Calculated properties

## S-covered Ru(0001) at a coverage of 4.0 S atoms/nm², starting from the clean surface, reaction S(g) → S(surface), lateral cell area of 0.76 nm²
rev-vdW-DF2//r2SCAN+rVV10 results
remark: r2SCAN+rVV10 missed its lab check
coverage-averaged reaction energy, 0 → this coverage: -5.91 eV

## HfO2 (amorphous, initially bare) after 2-for-1 substitution of Br for O at 2.5 O sites per square nanometer, reaction O(surface) + Br2(g) → 2 Br(surface) + 1/2 O2(g), lateral cell area of 1.20 nm²
HSE06//r2SCAN+rVV10 results
remark: not checked against measurements; a rebuilt layer, which a real surface needn't reach; one patch of a glass that a learned potential made
coverage-averaged reaction energy, 0 → this coverage: -0.11 eV

## initially bare Cu(110), after adsorbing 11.2 F per nm², reaction HF(g) → F(surface) + 1/2 H2(g), 0.72 nm² cell
r2SCAN+rVV10 results
remark: this method missed its lab check; a rebuilt layer, which a real surface needn't reach
coverage-averaged reaction energy, 0 → this coverage: -0.32 eV

## Cl-substituted β-Si3N4(0001) (rearranged, initially clean, 0.7 N replaced per nm², 3 Cl per replaced N), reaction N(surface) + 3 HCl(g) → 3 Cl(surface) + NH3(g), lateral cell area of 1.50 nm²
RPA@PBEsol//r2SCAN+rVV10 results
remark: not checked against measurements; a rebuilt layer, which a real surface needn't reach; its edge-sharing tetrahedra may be unusually reactive
coverage-averaged reaction energy, 0 → this coverage: -6.33 eV

## hydroxylated (0001) surface of α-Al2O3 (15.3 bridging OH per nm²) after OH-to-Cl exchange of 15.3 per nm², reaction OH(surface) + HCl(g) → Cl(surface) + H2O(g), lateral cell area of 1.37 nm²
r2SCAN+rVV10 results
remark: not checked against measurements; a rebuilt layer, which a real surface needn't reach
coverage-averaged reaction energy, 0 → this coverage: 0.61 eV
interval-averaged reaction energy (coverage from 10.2/nm² to the current coverage): 0.94 eV

## Si(100)-(2×1), with one H on each dimer atom, after adsorbing 2.5 HF per nm², reaction HF(g) → HF(surface, split or whole), 1.18 nm² cell
rev-vdW-DF2//r2SCAN+rVV10 results
remark: r2SCAN+rVV10 missed its lab check on metals; a rebuilt layer, which a real surface needn't reach
coverage-averaged reaction energy, 0 → this coverage: -1.23 eV
interval-averaged reaction energy (coverage from 1.7/nm² to the current coverage): -1.04 eV

## initially bare Ge(100), with buckled dimers (p(2×2)), after adsorbing 12.5 O per nm², reaction O(g) → O(surface), 1.28 nm² cell
rev-vdW-DF2//r2SCAN+rVV10 results
remark: r2SCAN+rVV10 missed its lab check on metals; a rebuilt layer, which a real surface needn't reach
coverage-averaged reaction energy, 0 → this coverage: -5.72 eV

## HBr-treated ZnO(10-10) (wurtzite, bare before treatment, 8.9 molecules adsorbed per nm²), reaction HBr(g) → HBr(surface, split or whole), lateral cell area of 1.34 nm²
rev-vdW-DF2//r2SCAN+rVV10 results
remark: not checked against measurements; a rebuilt layer, which a real surface needn't reach
coverage-averaged reaction energy, 0 → this coverage: -1.71 eV
interval-averaged reaction energy (coverage from 6.0/nm² to the current coverage): -1.19 eV

## F-covered Al(111) at a coverage of 21.8 F atoms/nm², starting from the clean surface, reaction F(g) → F(surface), lateral cell area of 0.83 nm²
rev-vdW-DF2//r2SCAN+rVV10 results
remark: r2SCAN+rVV10 missed its lab check; a rebuilt layer, which a real surface needn't reach
coverage-averaged reaction energy, 0 → this coverage: -5.74 eV

## OH-terminated a-SiO2 with 5.5 HF/nm² adsorbed (rearranged structure), reaction HF(g) → HF(surface, split or whole), lateral cell area of 1.45 nm²
(RPA+rSE)@PBEsol//r2SCAN+rVV10 results
remark: not checked against measurements; a rebuilt layer, which a real surface needn't reach; one patch of a glass that a learned potential made
coverage-averaged reaction energy, 0 → this coverage: -0.87 eV

## 4H-SiC(0001), with one H on each top Si atom, after replacing 9.2 H per nm² by F, reaction H(surface) + HF(g) → F(surface) + H2(g), lateral cell area of 0.98 nm²
HSE06//r2SCAN+rVV10 results
remark: r2SCAN+rVV10 missed its lab check on metals; a rebuilt layer, which a real surface needn't reach; on the hexagonally stacked one of this polytype's two terraces
coverage-averaged reaction energy, 0 → this coverage: -1.13 eV
interval-averaged reaction energy (coverage from 6.1/nm² to the current coverage): -1.12 eV

## H adsorbed on clean RuAl(110), coverage 23.9 nm⁻², reaction 1/2 H2(g) → H(surface), lateral cell area of 1.00 nm²
rev-vdW-DF2//r2SCAN+rVV10 results
remark: r2SCAN+rVV10 missed its lab check; r2SCAN+rVV10's magnetism here may be an artefact
coverage-averaged reaction energy, 0 → this coverage: -0.41 eV
interval-averaged reaction energy (coverage from 16.0/nm² to the current coverage): -0.18 eV

## hydroxylated bixbyite In2O3(111), with 3.4 bridging OH per nm², after replacing 3.4 OH per nm² by F, reaction OH(surface) + 1/2 F2(g) → F(surface) + 1/2 O2(g) + 1/2 H2(g), 1.78 nm² cell
RPBE//r2SCAN+rVV10 results
remark: not checked against measurements
coverage-averaged reaction energy, 0 → this coverage: -0.71 eV

## Br-substituted, OH-terminated amorphous InGaZnO4 (rearranged, 3.4 OH nm⁻² replaced), reaction OH(surface) + HBr(g) → Br(surface) + H2O(g), lateral cell area of 1.16 nm²
r2SCAN+rVV10 results
remark: not checked against measurements; a rebuilt layer, which a real surface needn't reach; one patch of a glass that a learned potential made
coverage-averaged reaction energy, 0 → this coverage: -0.82 eV
interval-averaged reaction energy (coverage from 1.7/nm² to the current coverage): -0.68 eV

## Br-covered Ag(100) at a coverage of 3.0 Br atoms/nm², starting from the clean surface, reaction HBr(g) → Br(surface) + 1/2 H2(g), lateral cell area of 1.33 nm²
r2SCAN+rVV10 results
remark: this method missed its lab check
coverage-averaged reaction energy, 0 → this coverage: -1.59 eV

## O-covered Pt(111) at a coverage of 30.0 O atoms/nm², starting from the clean surface, reaction O(g) → O(surface), lateral cell area of 0.80 nm²
rev-vdW-DF2//r2SCAN+rVV10 results
remark: r2SCAN+rVV10 missed its lab check; a rebuilt layer, which a real surface needn't reach; r2SCAN+rVV10's magnetism here may be an artefact
coverage-averaged reaction energy, 0 → this coverage: -3.94 eV

## N adsorbed on clean NiAl(110), coverage 13.0 nm⁻², reaction N(g) → N(surface), lateral cell area of 0.92 nm²
RPBE//r2SCAN+rVV10 results
remark: r2SCAN+rVV10 missed its lab check; a rebuilt layer, which a real surface needn't reach
coverage-averaged reaction energy, 0 → this coverage: -5.09 eV

## (010)-oriented NiSi (Pnma axes, b shortest) with 7.1 hydrogen atoms per square nanometer adsorbed on its previously bare surface, reaction 1/2 H2(g) → H(surface), lateral cell area of 1.13 nm²
r2SCAN+rVV10 results
remark: not checked against measurements; a rebuilt layer, which a real surface needn't reach; the starting surface has a lower form
coverage-averaged reaction energy, 0 → this coverage: -0.55 eV
interval-averaged reaction energy (coverage from 3.5/nm² to the current coverage): -0.46 eV

## Si0.5Ge0.5(100)-(2×1) precovered with 1 ML Cl (one per dimer atom), after adsorptive uptake of 1.6 O/nm², reaction H2O(g) → O(surface) + H2(g), lateral cell area of 1.23 nm²
rev-vdW-DF2//r2SCAN+rVV10 results
remark: r2SCAN+rVV10 missed its lab check on metals; a rebuilt layer, which a real surface needn't reach; one random arrangement of the alloy
coverage-averaged reaction energy, 0 → this coverage: -1.09 eV

## initially bare InP(110), after adsorbing 1.4 H per nm², reaction 1/2 H2(g) → H(surface), 1.47 nm² cell
HSE06//r2SCAN+rVV10 results
remark: r2SCAN+rVV10 missed its lab check on metals
coverage-averaged reaction energy, 0 → this coverage: -0.15 eV

## initially bare CoSi2(111), ending in a Si-Co-Si trilayer, after adsorbing 8.2 F per nm², reaction F(g) → F(surface), lateral cell area of 1.10 nm²
RPBE//r2SCAN+rVV10 results
remark: not checked against measurements
coverage-averaged reaction energy, 0 → this coverage: -4.82 eV

## initially bare diamond(100), with symmetric dimers (2×1), after adsorbing 7.9 F per nm², reaction HF(g) → F(surface) + 1/2 H2(g), 1.01 nm² cell
RPBE//r2SCAN+rVV10 results
remark: r2SCAN+rVV10 missed its lab check on metals; r2SCAN+rVV10's magnetism here may be an artefact
coverage-averaged reaction energy, 0 → this coverage: -0.78 eV

## initially bare Ni(111), after adsorbing 9.6 H per nm², reaction 1/2 H2(g) → H(surface), 0.62 nm² cell
RPBE//r2SCAN+rVV10 results
remark: r2SCAN+rVV10 missed its lab check; its electronic state is in doubt
coverage-averaged reaction energy, 0 → this coverage: -0.39 eV
interval-averaged reaction energy (coverage from 6.4/nm² to the current coverage): -0.43 eV

## initially bare Ir(111), after adsorbing 5.2 Br per nm², reaction Br(g) → Br(surface), 0.76 nm² cell
r2SCAN+rVV10 results
remark: this method missed its lab check
coverage-averaged reaction energy, 0 → this coverage: -3.16 eV

## initially clean rutile TiO2(110) with 3.5 O atoms per nm² each replaced by 2 Cl atoms, reaction O(surface) + 2 HCl(g) → 2 Cl(surface) + H2O(g), lateral cell area of 1.15 nm²
HSE06//r2SCAN+rVV10 results
remark: not checked against measurements; sensitive to the slab's thickness
coverage-averaged reaction energy, 0 → this coverage: -0.57 eV
interval-averaged reaction energy (coverage from 2.6/nm² to the current coverage): -0.07 eV

## initially bare MgO(100), after adsorbing 0.7 HBr per nm², reaction HBr(g) → HBr(surface, split or whole), 1.41 nm² cell
RPA@PBEsol//r2SCAN+rVV10 results
remark: not checked against measurements
coverage-averaged reaction energy, 0 → this coverage: -1.27 eV

## Cl adsorbed on clean GaAs(110), coverage 17.7 nm⁻², reaction 1/2 Cl2(g) → Cl(surface), lateral cell area of 1.35 nm²
RPBE//r2SCAN+rVV10 results
remark: r2SCAN+rVV10 missed its lab check on metals; a rebuilt layer, which a real surface needn't reach
coverage-averaged reaction energy, 0 → this coverage: -1.10 eV
interval-averaged reaction energy (coverage from 13.3/nm² to the current coverage): -0.81 eV

## N-covered Mo(110) at a coverage of 4.8 N atoms/nm², starting from the clean surface, reaction N(g) → N(surface), lateral cell area of 0.84 nm²
r2SCAN+rVV10 results
remark: this method missed its lab check
coverage-averaged reaction energy, 0 → this coverage: -6.82 eV

## F adsorbed on clean AlN(10-10), coverage 13.0 nm⁻², reaction 1/2 F2(g) → F(surface), lateral cell area of 0.93 nm²
RPBE//r2SCAN+rVV10 results
remark: not checked against measurements; a rebuilt layer, which a real surface needn't reach; not fully relaxed
coverage-averaged reaction energy, 0 → this coverage: -3.67 eV
interval-averaged reaction energy (coverage from 8.6/nm² to the current coverage): -3.16 eV

## Br-covered Au(100) at a coverage of 8.9 Br atoms/nm², starting from the clean surface, reaction Br(g) → Br(surface), lateral cell area of 1.34 nm²
RPBE//r2SCAN+rVV10 results
remark: r2SCAN+rVV10 missed its lab check; a rebuilt layer, which a real surface needn't reach
coverage-averaged reaction energy, 0 → this coverage: -1.58 eV

## H adsorbed on clean TiN(100), coverage 2.8 nm⁻², reaction 1/2 H2(g) → H(surface), lateral cell area of 0.71 nm²
rev-vdW-DF2//r2SCAN+rVV10 results
remark: not checked against measurements
coverage-averaged reaction energy, 0 → this coverage: 0.31 eV
interval-averaged reaction energy (coverage from 1.4/nm² to the current coverage): 0.35 eV

## rearranged form of bare β-Ga2O3(010), after replacing 0.7 O per nm² by S, reaction O(surface) + 1/2 S2(g) → S(surface) + 1/2 O2(g), 1.37 nm² cell
HSE06//r2SCAN+rVV10 results
remark: not checked against measurements
coverage-averaged reaction energy, 0 → this coverage: 0.30 eV